Computed values

KScSe2, (11-20) film, about 14 Å thick (on the ordered crystal's own axes), with Cs for the outermost K / PBEsol / electron affinity: 2.24 eV
monoclinic CaTlBr3 (space group P21/m), atomically thin sheet, 2 ML / LDA / electron affinity: 3.01 eV
KNa2P (space group Fm-3m), (110) surface, 10.1 Å film / SCAN+rVV10 / electron affinity: 2.19 eV
monoclinic NbS2Br2 (space group C2/m), atomically thin sheet, 3 ML / LDA / electron affinity: 4.30 eV
monoclinic Ba3WO6(010) slab (space group C2/m), thickness t = 12.1 Å / MS-PBEl / electron affinity: 1.53 eV
monoclinic HgZn2S3(110) slab (space group P21), thickness t = 11.4 Å / PBEsol / electron affinity: 4.33 eV
delafossite ScCuO2 (space group R-3m), (11-20) surface, 4.8 Å film / vdW-DF3-opt2 / electron affinity: 2.49 eV
ScCuSnSe2Te (space group Cmcm), (010) surface, 13.4 Å film / r²SCAN / electron affinity: 3.94 eV
tetragonal ordered ZnS0.8Te0.2(100) slab (space group I-4), thickness t = 8.7 Å / HISS / electron affinity: 3.47 eV
monoclinic AsP5 (space group Cm), atomically thin sheet, 3 ML / rev-vdW-DF2 (remark: doubtful) / electron affinity: 4.71 eV
rhombohedral Li2BaCd2Ge2(10-11) slab (space group R-3m), thickness t = 7.8 Å / HSE06 (remark: doubtful: this k-mesh is coarse for a metal) / electron affinity: 3.09 eV
rhombohedral Zr3VSe8 (space group R-3m), atomically thin sheet, 1L / HSE06+D3(BJ) (remark: doubtful) / electron affinity: 5.51 eV